Computed values

## orthorhombic Ti₅Ge₄ in Pnma, orthorhombic, 600 K
DFT (r2SCAN) results
remark: metallic, and in good metals electrons carry most of the heat; by PBEsol, their part is 6.9 W/(m K) at 300 K; the lattice part leaves out scattering by electrons, so may be too high
a-axis lattice thermal conductivity of a single 100 nm grain: 2.5 W/m-K
grain-interior phonon thermal conductivity parallel to b at 100 nm grain size: 2.0 W/m-K
phonon thermal conductivity in the c direction inside one 100 nm grain: 2.3 W/m-K

## NaAgF4 in I4/mcm, at 300 K
DFT (r2SCAN) results
a-axis lattice thermal conductivity of a single 100 nm grain: 1.5 W/m-K
grain-interior phonon thermal conductivity parallel to b at 100 nm grain size: 1.5 W/m-K
phonon thermal conductivity in the c direction inside one 100 nm grain: 1.4 W/m-K

## orthorhombic Bi₂MnRuO₈ in Cmmm, orthorhombic, 300 K
r2SCAN+U results
remark: metallic, and in good metals electrons carry most of the heat; the lattice part leaves out scattering by electrons, so may be too high
a-axis lattice thermal conductivity of a single 100 nm grain: 5.7 W/m-K
grain-interior phonon thermal conductivity parallel to b at 100 nm grain size: 4.8 W/m-K
phonon thermal conductivity in the c direction inside one 100 nm grain: 6.2 W/m-K

## monoclinic CuZn(SO₄)₂ in P2₁/c, monoclinic, 600 K
DFT (r2SCAN) results
a-axis lattice thermal conductivity of a single 100 nm grain: 1.4 W/m-K
grain-interior phonon thermal conductivity parallel to b at 100 nm grain size: 1.6 W/m-K
phonon thermal conductivity in the c direction inside one 100 nm grain: 1.6 W/m-K

## tetragonal MnAlSi in I4mm, tetragonal, 300 K
DFT (r2SCAN) results
a-axis lattice thermal conductivity of a single 100 nm grain: 25 W/m-K
grain-interior phonon thermal conductivity parallel to b at 100 nm grain size: 25 W/m-K
phonon thermal conductivity in the c direction inside one 100 nm grain: 23 W/m-K

## tetragonal Cu₂MgGeSe₄ in I4̄2m, tetragonal, 300 K
DFT (r2SCAN) results
a-axis lattice thermal conductivity of a single 100 nm grain: 2.5 W/m-K
grain-interior phonon thermal conductivity parallel to b at 100 nm grain size: 2.5 W/m-K
phonon thermal conductivity in the c direction inside one 100 nm grain: 1.9 W/m-K

## trigonal YCuZnP₂ in P3m1, trigonal, 300 K
DFT (r2SCAN) results
a-axis lattice thermal conductivity of a single 100 nm grain: 4.9 W/m-K
grain-interior phonon thermal conductivity parallel to b at 100 nm grain size: 4.9 W/m-K
phonon thermal conductivity in the c direction inside one 100 nm grain: 1.9 W/m-K

## orthorhombic Mg₂ZnSb₂ in Ibam, orthorhombic, 300 K
DFT (r2SCAN) results
remark: metallic, and in good metals electrons carry most of the heat; the lattice part leaves out scattering by electrons, so may be too high
a-axis lattice thermal conductivity of a single 100 nm grain: 1.1 W/m-K
grain-interior phonon thermal conductivity parallel to b at 100 nm grain size: 0.72 W/m-K
phonon thermal conductivity in the c direction inside one 100 nm grain: 1.1 W/m-K

## monoclinic EuTiO₃Cl in C2/m, monoclinic, 300 K
DFT (r2SCAN) results
a-axis lattice thermal conductivity of a single 100 nm grain: 2.7 W/m-K
grain-interior phonon thermal conductivity parallel to b at 100 nm grain size: 4.5 W/m-K
phonon thermal conductivity in the c direction inside one 100 nm grain: 1.4 W/m-K

## orthorhombic SrCu₂O₃ in Cmmm, orthorhombic, 600 K
DFT (r2SCAN) results
a-axis lattice thermal conductivity of a single 100 nm grain: 4.9 W/m-K
grain-interior phonon thermal conductivity parallel to b at 100 nm grain size: 3.2 W/m-K
phonon thermal conductivity in the c direction inside one 100 nm grain: 1.7 W/m-K

## monoclinic YBS₃ in P2₁/c, monoclinic, 600 K
DFT (r2SCAN) results
a-axis lattice thermal conductivity of a single 100 nm grain: 1.0 W/m-K
grain-interior phonon thermal conductivity parallel to b at 100 nm grain size: 1.1 W/m-K
phonon thermal conductivity in the c direction inside one 100 nm grain: 1.2 W/m-K

## inverse spinel cobalt gallate in Imma, orthorhombic, 300 K
r2SCAN+U results
a-axis lattice thermal conductivity of a single 100 nm grain: 11 W/m-K
grain-interior phonon thermal conductivity parallel to b at 100 nm grain size: 12 W/m-K
phonon thermal conductivity in the c direction inside one 100 nm grain: 11 W/m-K

## beta-lithium iron phosphate, 600 K
r2SCAN+U results
a-axis lattice thermal conductivity of a single 100 nm grain: 3.0 W/m-K
grain-interior phonon thermal conductivity parallel to b at 100 nm grain size: 3.0 W/m-K
phonon thermal conductivity in the c direction inside one 100 nm grain: 3.1 W/m-K

## tetragonal SrMnAsF in P4/nmm, tetragonal, 300 K
DFT (r2SCAN) results
a-axis lattice thermal conductivity of a single 100 nm grain: 5.5 W/m-K
grain-interior phonon thermal conductivity parallel to b at 100 nm grain size: 5.5 W/m-K
phonon thermal conductivity in the c direction inside one 100 nm grain: 2.5 W/m-K

## tetragonal Li₆WN₄ (lithium nitridotungstate) in P4₂/nmc, tetragonal, 300 K
DFT (r2SCAN) results
a-axis lattice thermal conductivity of a single 100 nm grain: 5.3 W/m-K
grain-interior phonon thermal conductivity parallel to b at 100 nm grain size: 5.3 W/m-K
phonon thermal conductivity in the c direction inside one 100 nm grain: 6.0 W/m-K

## tetragonal CaCrO₄ (calcium chromate) in I4₁/a, tetragonal, 300 K
DFT (r2SCAN) results
a-axis lattice thermal conductivity of a single 100 nm grain: 3.4 W/m-K
grain-interior phonon thermal conductivity parallel to b at 100 nm grain size: 3.4 W/m-K
phonon thermal conductivity in the c direction inside one 100 nm grain: 2.4 W/m-K

## zircon-type scandium phosphate in I4₁/amd, tetragonal, 600 K
DFT (r2SCAN) results
a-axis lattice thermal conductivity of a single 100 nm grain: 5.7 W/m-K
grain-interior phonon thermal conductivity parallel to b at 100 nm grain size: 5.7 W/m-K
phonon thermal conductivity in the c direction inside one 100 nm grain: 9.2 W/m-K

## tetragonal Ag₃CuIn₄Te₈ in P4̄, tetragonal, 300 K
r2SCAN+rVV10 results
a-axis lattice thermal conductivity of a single 100 nm grain: 1.0 W/m-K
grain-interior phonon thermal conductivity parallel to b at 100 nm grain size: 1.0 W/m-K
phonon thermal conductivity in the c direction inside one 100 nm grain: 0.86 W/m-K

## GaTaO4 in C2/m, at 600 K
DFT (r2SCAN) results
a-axis lattice thermal conductivity of a single 100 nm grain: 2.4 W/m-K
grain-interior phonon thermal conductivity parallel to b at 100 nm grain size: 4.3 W/m-K
phonon thermal conductivity in the c direction inside one 100 nm grain: 2.6 W/m-K

## tetragonal Mg₂HgCdSe₄ in I4̄2m, tetragonal, 300 K
r2SCAN+rVV10 results
a-axis lattice thermal conductivity of a single 100 nm grain: 1.6 W/m-K
grain-interior phonon thermal conductivity parallel to b at 100 nm grain size: 1.6 W/m-K
phonon thermal conductivity in the c direction inside one 100 nm grain: 0.73 W/m-K

## orthorhombic TiOCl (titanium(III) oxychloride) in Pmmn, orthorhombic, 300 K
r2SCAN+U+rVV10 results
a-axis lattice thermal conductivity of a single 100 nm grain: 8.7 W/m-K
grain-interior phonon thermal conductivity parallel to b at 100 nm grain size: 12 W/m-K
phonon thermal conductivity in the c direction inside one 100 nm grain: 0.69 W/m-K

## orthorhombic MgMnSnO₄ in Imma, orthorhombic, 600 K
r2SCAN+U results
a-axis lattice thermal conductivity of a single 100 nm grain: 4.4 W/m-K
grain-interior phonon thermal conductivity parallel to b at 100 nm grain size: 5.7 W/m-K
phonon thermal conductivity in the c direction inside one 100 nm grain: 4.4 W/m-K

## monoclinic MgMnSi₂O₆ in C2/c, monoclinic, 300 K
r2SCAN+U results
a-axis lattice thermal conductivity of a single 100 nm grain: 3.0 W/m-K
grain-interior phonon thermal conductivity parallel to b at 100 nm grain size: 2.3 W/m-K
phonon thermal conductivity in the c direction inside one 100 nm grain: 5.4 W/m-K

## CoAuO2 in P63/mmc, at 600 K
r2SCAN+U results
a-axis lattice thermal conductivity of a single 100 nm grain: 27 W/m-K
grain-interior phonon thermal conductivity parallel to b at 100 nm grain size: 27 W/m-K
phonon thermal conductivity in the c direction inside one 100 nm grain: 9.3 W/m-K